Calculated properties

With DFT-LDA, we obtain for trigonal AlIn2Ga9Se12 (space group P31m) (remark: doubtful: it includes the strain energy of another functional's geometry) an enthalpy of mixing ΔH_mix from the P3m1 end members InGa3Se4 and AlGa3Se4 of -4.575 meV per atom.